Calculated properties

The point defect Au_Cd in orthorhombic cadmium diphosphide (25% Au-doped) was studied in r²SCAN, where its lattice constant a equals 9.871 Å, its lattice constant b equals 5.435 Å, its lattice constant c equals 5.042 Å, its mean distance from the doped site to its 4 nearest neighbours equals 2.454 Å and its change in volume per atom equals -3.707 %.
S substituting for O (site 3 of 6) in CdSn3Zn2O6 [Pm] (1 in 12) was studied in r2SCAN+D3(BJ) (remark: doubtful: a label or description may not fit the structure that was computed), where its lattice constant a equals 6.330 Å, its lattice constant b equals 3.431 Å, its lattice constant c equals 9.790 Å and its mean distance from the doped site to its 4 nearest neighbours equals 2.432 Å.
The point defect Pb_In in Hf₄In₂BN [P3̄m1] (1 in every 8 substituted) was studied in r²SCAN, where its lattice constant a equals 3.352 Å, its lattice constant c equals 14.70 Å, its mean distance from the doped site to its 12 nearest neighbours equals 3.244 Å and its change in volume per atom equals 0.228 %.
S substituting for N (4-fold site) in Ba5TaN4F2 [Cm] (1 in 12) was studied in r²SCAN, where its lattice constant a equals 6.505 Å, its lattice constant b equals 10.42 Å, its lattice constant c equals 7.957 Å, its mean distance from the doped site to its nearest neighbour equals 2.458 Å and its change in volume per atom equals 2.817 %.
Rh substituting for V (12-fold site) in V5Se4 [I4/m] (1 in 15) was studied in r²SCAN (remark: doubtful: the cells may differ in a second way, such as a distortion that only some of them made, so their differences needn't come from the stated change), where its lattice constant a equals 9.102 Å, its lattice constant c equals 3.586 Å, its mean distance from the doped site to its 12 nearest neighbours equals 2.628 Å and its change in volume per atom equals 3.579 %.
The point defect Ti_W in D019 WCo₃ (1 in every 6 substituted) was studied in r²SCAN, where its lattice constant a equals 5.060 Å, its lattice constant c equals 4.072 Å, its mean distance from the doped site to its 12 nearest neighbours equals 2.540 Å and its change in volume per atom equals -0.659 %.
Within r²SCAN, Ag3Cd2BiO6 [C2/m] is found to have a lattice constant a of 5.834 Å, a lattice constant b of 10.14 Å, a lattice constant c of 6.687 Å, a density of 7.523 g/cm³, a mean distance to the nearest neighbour of 2.116 Å and a β of the conventional cell of 107.8 °.
Within HSE06+D3, boron monoselenide [R3m] is found to have a lattice constant a of 3.218 Å, a lattice constant c of 21.97 Å, a density of 4.541 g/cm³, a mean distance to the nearest neighbour of 1.893 Å and a mean spacing of the layers of 7.323 Å.
Within r²SCAN, the point defect P_O in B1 zinc monoxide (1 in every 27 substituted) is found to have a lattice constant a of 4.306 Å, a mean distance from the doped site to its 6 nearest neighbours of 2.297 Å and a change in volume per atom of 2.743 %.
Within r²SCAN, Pt2Co2SiGe [P4mm] is found to have a lattice constant a of 3.592 Å and a lattice constant c of 6.125 Å.
Within r2SCAN+D3(BJ), TaW3S7Te [P3m1] is found to have a lattice constant a of 3.247 Å and a lattice constant c of 25.16 Å.
CoNiCu₂ [P6̄m2] was studied in r²SCAN, where its lattice constant a equals 2.475 Å, its lattice constant c equals 8.349 Å, its density equals 9.178 g/cm³, its mean distance to the nearest neighbour equals 2.475 Å and its shortest distance between two atoms equals 2.475 Å.
The point defect As_O (site 1 of 3) in ditantalum pentoxide [Pmmn] (5% As-doped) was studied in r²SCAN, where its lattice constant a equals 3.819 Å, its lattice constant b equals 13.67 Å, its lattice constant c equals 3.871 Å, its mean distance from the doped site to its 2 nearest neighbours equals 2.409 Å and its change in volume per atom equals 4.513 %.
The point defect Si_Sb in tetradymite-type Sb₂SeTe₂ (1 in every 14 substituted) was studied in rVV10, where its lattice constant a equals 4.266 Å, its lattice constant c equals 30.35 Å, its mean distance from the doped site to its 6 nearest neighbours equals 2.922 Å and its change in volume per atom equals -1.341 %.
Within r²SCAN, the point defect Mn_Cr in CuAl2-type dichromium boride (1 in every 16 substituted) is found to have a lattice constant a of 5.104 Å, a lattice constant c of 4.232 Å, a mean distance from the doped site to its 15 nearest neighbours of 2.500 Å and a change in volume per atom of -0.474 %.
VW₂B₂ [P4/mbm] was studied in r²SCAN, where its lattice constant a equals 5.874 Å and its lattice constant c equals 3.134 Å.
Cd substituting for Pt (next to 3 Pt and 3 Te) in Pt2Te3 [R-3m] (1 in 16) was studied in r2SCAN+D3(BJ), where its lattice constant a equals 4.029 Å, its lattice constant c equals 51.47 Å, its mean distance from the doped site to its 6 nearest neighbours equals 2.802 Å and its change in volume per atom equals 1.184 %.
HfPd₈Al₂ [Immm] was studied in r²SCAN, where its lattice constant a equals 4.024 Å, its lattice constant b equals 6.876 Å, its lattice constant c equals 12.25 Å, its density equals 10.62 g/cm³, its mean distance to the nearest neighbour equals 2.606 Å and its shortest distance between two atoms equals 2.531 Å.
Within r2SCAN+D3(BJ), the point defect Se_Te (site 1 of 4) in Zr₂TaNbTe₈ [P3̄m1] (1 in every 24 substituted) is found to have a lattice constant a of 3.825 Å, a lattice constant c of 27.01 Å, a mean distance from the doped site to its 3 nearest neighbours of 2.608 Å and a change in volume per atom of -0.658 %.
AlB2-type TaB2 [P6/mmm] was studied in r²SCAN, where its lattice constant a equals 3.090 Å and its lattice constant c equals 3.316 Å. Measurements on TaB2 (P6/mmm) find a = 3.09, c = 3.28 Å (C32).
The point defect S_P (9-fold site) in Ca₂Ni₁₂P₇ [P6̄] (1 in every 14 substituted) was studied in r²SCAN, where its lattice constant a equals 9.012 Å, its lattice constant c equals 3.668 Å, its mean distance from the doped site to its 9 nearest neighbours equals 2.514 Å and its change in volume per atom equals 0.462 %.
The point defect Sc_Nb in 2H-niobium(IV) sulfide (25% Sc-doped) was studied in r2SCAN+D3(BJ), where its lattice constant a equals 3.404 Å, its lattice constant c equals 11.47 Å, its mean distance from the doped site to its 6 nearest neighbours equals 2.473 Å and its change in volume per atom equals 0.109 %.
The point defect Ni_Cu in LuFe₄Cu₃O₁₂ [Im3̄] (1 in every 6 substituted) was studied in r²SCAN (remark: doubtful), where its lattice constant a equals 7.266 Å, its mean distance from the doped site to its 4 nearest neighbours equals 1.854 Å and its change in volume per atom equals 0.007 %.
La₅AgTe₈ [I4̄] was studied in r²SCAN, where its lattice constant a equals 9.608 Å and its lattice constant c equals 9.859 Å.